Q: What does PBE give for Mn2Fe2Co10NiPd [I4/mmm, no. 139] (+2% (001) biaxial strain)?
A: The electronic DOS in a window of about ±0.4 eV centered on the Fermi energy is 1.313 states/eV per atom, the spin polarisation of the electronic states near the Fermi level is -14.96 % and the max. atomic spin moment ms is 2.797 μ_B.

Q: What does GFN1-xTB (tight binding) give for ordered Ge0.75Si1.25C [Pm, no. 6] (under 5 GPa pressure)?
A: The electronic DOS in a window of about ±0.4 eV centered on the Fermi energy is 0.183 states/eV per atom.

Q: What does PBEsol give for Hf2MoNbO8 [Amm2, no. 38]?
A: The electronic DOS in a window of about ±0.4 eV centered on the Fermi energy is 0.234 states/eV per atom, the spin polarisation of the electronic states near the Fermi level is -89.48 % and the max. atomic spin moment ms is 1.517 μ_B.

Task: estimate the PBEsol result for TaSi3C4 [P3m1, no. 156] (+1.6% [11-20] uniaxial strain, lateral dimensions fixed).
Answer: electronic DOS in a window of about ±0.4 eV centered on the Fermi energy 0.155 states/eV per atom, strain energy 3.263 meV per atom and uniaxial stress σ (positive in tension) 6.461 GPa